Calculated properties

Task: estimate the r²SCAN result for rhombohedral CsLaSeTe (space group R3m).
Answer: E_form -1.93 eV atom⁻¹

Q: What does PET-OMAD-S (machine-learned potential) give for tetragonal Ga2MoW2 (space group P4/mbm)?
A: The shear modulus (VRH average) is 102.2 GPa, the Hill-averaged Young's modulus is 266.6 GPa, the C11 is 328.1 GPa, the C12 is 192.8 GPa, the C13 is 175.3 GPa and the C33 is 309.6 GPa.

Task: estimate the HSE12s result for tetragonal AgAlGeO4 (space group I-4) (I-4 chemical order, 100% hetero-pairs).
Answer: calculated energy band gap 3.91 eV

Task: estimate the HSE06 result for triclinic CaO5Ti2 (space group P-1) (in the CaGe2O5 lattice) (remark: doubtful).
Answer: hole effective mass mh* harmonically averaged over directions 1.286 m_0

Q: What does SOGGA11-X give for Si5Ge6C (space group P3m1) (-1.5% uniaxial strain along [0001]) (remark: doubtful)?
A: The calculated minimum direct band gap is 0.909 eV.

Q: What does r²SCAN give for orthorhombic AlCoGaY (space group Cmc21)?
A: The density of states within about 0.2 eV of the Fermi energy is 0.718 states/eV per atom.

Task: estimate the r²SCAN result for orthorhombic Br2LiO4Sb3 (space group Amm2) (biaxially strained by -2% in the (100) plane).
Answer: volume per atom 17.0 Å3/atom

Task: estimate the HSE06 result for LaY3Si4 (space group Cm) (Cm order with 44% unlike pairs).
Answer: density of states within about 0.4 eV of the Fermi energy 0.496 states/eV per atom

Q: What does MS-PBEl give for tetragonal Ge4Lu2MnNi3 (space group P-4m2) (remark: doubtful: it includes the strain energy of another functional's geometry)?
A: The E_form is -0.63 eV atom⁻¹.

Q: What does r²SCAN give for monoclinic Si4Ti3 (space group C2/m)?
A: The mass per unit volume is 3.672 g/cc, the ⟨dNN⟩ is 2.465 angstrom, the lattice constant a is 14.61 angstrom, the b-axis length is 3.542 angstrom, the lattice parameter c is 4.722 angstrom and the conventional unit-cell parameter β is 108.7 degrees.

Task: estimate the HSE06 result for tetragonal Au4Nb (space group I4/mmm).
Answer: density of states within about 0.2 eV of the Fermi energy 0.379 states/eV per atom

Q: What does r²SCAN give for Pt3In (space group I4/mmm)?
A: The mass per unit volume is 17.83 g/cc, the ⟨dNN⟩ is 2.828 angstrom, the lattice constant a is 4.080 angstrom, the lattice parameter c is 7.833 angstrom and the average Pt-site bond length (12 nearest neighbors) is 2.847 angstrom.
When Pt3In (yixunite, Pm-3m) is measured, the density is 18.33 g/cm³ (given as specific gravity).